Formula; Case; Theory; Remark; TS distance between the As and Ge atoms that become bonded [Å]; TS distance between the H and Ge atoms that become bonded [Å]; d(As–H) at the TS (bond cleaved) [Å]; νi(TS), lower bound [cm⁻¹]
clean Si0.5Ge0.5(001)-2×1, strained to the lattice of Si (−2.0%); reaction AsH3(g) → AsH2* + H* (dissociative adsorption) at the two atoms of one dimer (bare Ge and bare Ge), 2.36 nm² cell; r2SCAN+rVV10; one random arrangement of the alloy; 2.47; 2.00; 1.70; 862